First-principles data

bulk cubic (Fm-3m) HfO2; LDA on r2SCAN+rVV10 geometries (remark: not checked against measurements); total energy relative to the bulk m-phase (P21/c): 166.0 meV per cation